Computed values

formula; symmetry; system; method; remark; result
bare germanium (001) wafer surface, 2×1 reconstructed; -; reaction GeH4(g) → GeH3* + H* (dissociative adsorption) at the two atoms of one dimer (bare Ge and bare Ge), lateral cell area of 2.56 nm²; rev-vdW-DF2//r2SCAN+rVV10; r2SCAN+rVV10 missed its lab check on barriers; "surface reaction barrier from the adsorbed reactant, E_act 0.67 eV; transition-state energy relative to the separated reactants 0.36 eV; activation energy for the back reaction 1.64 eV; Ea,overall (largest energy increase from any state to a later one) 0.67 eV"
hydrogenated amorphous silicon carbide (SiC:H) with 42% H (modelled as Si40C44H60); -; reaction Si-H + H2 → Si-H + H2 of one molecule with one Si-H bond, at one 1.5 Å bond picked as typical, with the attacked Si bonded to 1 H and 3 C, and the leaving H to 1 Si; PBE0-D3(BJ) on r2SCAN+rVV10 geometries; "the same calculation in r2SCAN+rVV10 missed its lab check on reaction energies; the glass is a bond-switching model; an exchange, so it measures only a rearrangement of the glass"; ΔE_rxn (vs. free molecule + empty glass, by-product removed to the gas phase, negative = favourable) 0.00 eV
indium gallium oxide (amorphous, 2 In per 1 Ga); -; "Ga atom (bonded to 4 O; 3.80 Å from the defect) at interstitial H (charge +1; as a hydroxyl; nearest metals Ga at 2.4 Å, In at 2.7 Å, Ga at 2.8 Å, Ga at 3.0 Å and In at 3.2 Å)"; DFT-r2SCAN; "not checked against measurements; a learned potential made the glass; without the cell's charged background, about 0.2 eV higher per unit of positive charge; with the core hole its sign may differ"; "initial-state Ga 1s core-level binding energy shift relative to the Ga average in the defect-free film 0.07 eV; initial-state ΔBE(Ga 1s) vs. the same atom without the defect -0.02 eV"
Mo/N-terminated β-Mo2N(001) with adsorbed CH3C(CH2)CH3; -; -; rev-vdW-DF2; -; "shortest adsorbate-to-substrate C–Mo bond distance 2.29 Å; max. C-C bond length (adsorbate) 1.51 Å"
monoclinic zirconium(IV) oxide; -; oxygen–oxygen complex (O(i)–O(i)), charge +1, spin 1/2, about C1 symmetry, nucleus: Zr with 8 O at 2.05 to 2.83 Å, 2.83 Å from the atom with the most spin; DFT-HSE06; "the isotropic part is numerically unsure by about 3 MHz; the isotropic part lacks core polarization"; ⁹¹Zr isotropic hyperfine coupling constant -4.73 MHz
polar orthorhombic (Pca21) HfO2; -; epitaxially strained to the (011) plane of the polar phase at 0% biaxial strain, in its own lowest-energy orientation; DFT-r2SCAN; not checked against measurements; "shortest pseudocubic lattice parameter 5.030 Å; intermediate pseudocubic lattice constant 5.059 Å; longest cell edge in the pseudocubic setting 5.247 Å"
unpassivated GaN(10-10) surface; -; etch step COF2(g) → COF (on 1 Ga and 1 N) + F (on 1 Ga) (COF2 breaking its C-F bond), 0.99 nm² slab model; rev-vdW-DF2//r2SCAN+rVV10; not checked against measurements; relative energy of the product (separated reactants = 0) -3.41 eV
Sn_i in amorphous WN; -; largest interstitial voids as initial sites, relaxed, arithmetic mean over sites; DFT-r2SCAN; "this method missed its lab check; a learned potential made the glass; other atoms move most in some hops; the glass settled further at some sites; single hops understate the barrier to diffusion"; "smallest single-jump activation barrier 1.60 eV; formation energy of the saddle-point configuration of the lowest-barrier hop, with μ_Sn = E(bulk Sn) 3.52 eV"
Si(100)-2×1:H, with a single H on every dimer atom; -; "reaction [C4H9O3P]H* + MoCl5 → [C4H9O3P]MoCl4* + HCl at a full inhibitor layer of butylphosphonic acid (bound by BuPO3H2 + H* → PC4H10O3* + H2; 5.1 per nm²), less one molecule per cell,, slab cell with a surface area of 1.18 nm²"; rev-vdW-DF2//r2SCAN+rVV10; not checked against measurements; overall energy change of reaction from isolated reactants to isolated products 0.42 eV
interstitial H in amorphous In-Ga-Zn-O with an In:Ga:Zn atomic ratio of 2:1:2; -; charge -1, hydroxyl configuration, O coordinated to Zn at 1.90 Å and In at 2.10 Å, second-nearest O to H at 1.46 Å; DFT-r2SCAN; "a learned potential made the glass; this method's wavenumbers just missed their lab check"; "harmonic ν(O-H) 2735 cm^-1; d(O–H) 1.011 Å; q_Bader(H) 0.63 e"
ZrO2:Gd (6.25 cat%) in the monoclinic P21/c phase with compensating V_O on 1.56% of sites; -; on a (001) polar-phase template at -1% epitaxial strain, in its own energetically favored orientation, one Zr30Gd2O63 quasirandom configuration; DFT-r2SCAN; not checked against measurements; energy relative to the polar o-phase (Pca2_1) film -25.0 meV per formula unit
Al(CH3CH(CH2)CH3)2(Me-AMD) adsorbed on the Al/Ir-terminated IrAl(110) surface; -; Me-amd: N,N'-dimethylacetamidinate; detailed balance with unit sticking on rev-vdW-DF2; this method missed its lab check on binding energies; "log10(k_des/s⁻¹) at 200 °C -2.6; log10(k_des/s⁻¹) at 300 °C 1.6; log10(k_des/s⁻¹) at 400 °C 4.6"
β-trisilicon tetranitride; -; carbon–phosphorus complex (C(N)–P(Si)), charge -1, spin 1/2, on the N site with 3 Si at a mean 1.74 Å, about Cs symmetry, nucleus: N with 2 Si at 1.68 to 1.71 Å and 1 P at 1.82 Å, 1.82 Å from the atom with the most spin, mean of 2 alike; DD-PBE0 on HSE06 geometries; this charge is never the stable one; "isotropic ¹⁴N hfcc 97.9 MHz; dipolar hyperfine coupling T of ¹⁴N (A∥ = A_iso + 2T) 5.98 MHz; ¹⁴N nuclear quadrupole coupling constant -2.49 MHz; net unpaired spin inside the atomic Voronoi polyhedron 0.159 electrons"
wurtzite AlN alloyed with La at 8.33% of the cation sites; -; ε = -3% (biaxial), (0001) film, Al44La4N48 SQS supercell, collective wurtzite-to-wurtzite inversion via the layered-hexagonal geometry; DFT (LDA); "the same calculation in r2SCAN+rVV10 missed its lab check; real films switch at far lower fields"; "Ec,int from the path's maximum slope, forward direction 59.3 MV/cm; homogeneous-switching coercive field from the path's steepest slope, backward 56.6 MV/cm"
a-Al2O3 between two Mo(110) contacts (6.2 extra O/nm²); -; "O atom (bonded to 2 Al at 1.75 to 1.83 Å and 1 Mo at 2.17 Å; bonded to the added Mo; 3.7 Å into the amorphous Al2O3 from the electrode's outer plane) at Mo on Al's site (1.9 Å into the amorphous Al2O3 from the electrode's outer plane) in a stack"; DFT-r2SCAN; "one small model of the interface; the stack has a lower, rebuilt form; includes a wider rearrangement of the stack"; "oxygen net charge from Bader partitioning of the ground-state density -1.59 e; electron gain on the core-hole atom in bands within about 1 eV of the Fermi level -0.02"
a-SiO2 with a surface OH coverage of 4.1 per nm²; -; "reaction O-[C3H9Si]* + WF6 → O-WF5* + [C3H9Si]F at a full inhibitor layer of (dimethylamino)trimethylsilane (bound by SiMe3(NMe2) + H* → SiC3H9* + C2H7N; 2.8 per nm²), less one molecule per cell,, at a gas pressure of 10 Pa, in a 1.45 nm² simulation cell"; transition-state theory on optB88-vdW//r2SCAN+rVV10; "not checked against measurements; one patch of a glass that a learned potential made; the slab has a lower form; with estimated vibrations"; "log10 of the site-normalized net reaction rate in s⁻¹ at 250 °C, with competing channels neglected -15.0; log10 of the site-normalized net reaction rate in s⁻¹ at 400 °C, with competing channels neglected -11.7; log10 of the site-normalized net reaction rate in s⁻¹ at 550 °C, with competing channels neglected -9.6"
reaction Al(CH3CH(CH2)CH3)2(Cp)* → Al(CH3CH(CH2)CH3)(Cp)* + CH3CH(CH2)CH3* on Al-terminated RuAl(100); -; -; harmonic transition-state theory on r2SCAN+rVV10//rev-vdW-DF2; the same calculation in rev-vdW-DF2 missed its lab check on barriers; "log10(k1/s⁻¹), forward step, T = 200 °C 4.0; log10(k1/s⁻¹), forward step, T = 300 °C 5.6; log10(k1/s⁻¹), forward step, T = 400 °C 6.6; log10 of the backward rate constant in site⁻¹ s⁻¹ at 300 °C and unit coverages 5.1; log10 of the reactive sticking probability at 300 °C 0.0"
the first transition state in the aqueous cleavage of the Si-O bond of SiH(SiH3)2-OH (a cluster model of silicon) by HF; -; "3 further explicit waters, etchant at 1 mol/L, associative path; at this point: Si-F forms and 2 H transfers"; B3LYP-D4/C-PCM; -; "distance between the central Si and the leaving O 1.770 Å; modulus of the imaginary frequency ωi 431 cm^-1; bond-forming Si–F distance 2.067 Å; attack angle relative to the bond to the leaving group 172 deg"
gaseous ZnMe(OMe); -; name: methoxo(methyl)zinc; ωB97X-D3(BJ); -; "Zn partial atomic charge (Hirshfeld) 0.56 e; Hirshfeld charge of the methyl ligand -0.20 e; Hirshfeld partial charge on the methoxido ligand -0.36 e"
the reaction cyclo[C(CH)CHCHCHCH]* → cyclo[C(C)CHCHCHCH]* + H* on Ir(111); -; -; r2SCAN+rVV10//rev-vdW-DF2; the same calculation in rev-vdW-DF2 missed its lab check; activation barrier relative to the adsorbed reactant 0.61 eV
extra H atom at an interstitial site near the amorphous HfO2/amorphous In3GaZn2O8 interface; -; z = 3.6 Å into a-In3GaZn2O8 (z = 0 at interface 2), nearest bonded atoms 1 O at q = +1, 1 Ga and 1 In at q = -1; DFT-HSE06; "one site in one model; shallow levels aren't counted"; equilibrium charge state over the entire bandgap of amorphous In3GaZn2O8 1 e
isolated neutral Zn–Ba atom pair; -; lowest-energy state found, classical scattering from the repulsive branch, as a function of c.m. collision energy; scalar-relativistic r2SCAN; not checked against measurements; "cross section for momentum transfer at an energy of 100 eV 4.64 Å²; cross section for momentum transfer at an energy of 300 eV 2.89 Å²; cross section for momentum transfer at an energy of 1000 eV 1.63 Å²; cross section for momentum transfer at an energy of 3000 eV 0.862 Å²"
MgAg2Zn; Fm-3m; -; RPBE + Boltzmann transport; the same calculation in r2SCAN missed its lab check; "λ_mfp at 295 K, from ρλ/ρe-ph 16.1 nm; current-weighted average mean free path of electrons at 295 K 16.8 nm"
addition reaction RuO4 + NH3 → RuO2(NH2O)(OH) in the gas phase; -; -; CCSD(T)//ωB97X-D3(BJ); not checked against measurements; molar reaction enthalpy ΔrH at T = 298 K 14.1 kJ/mol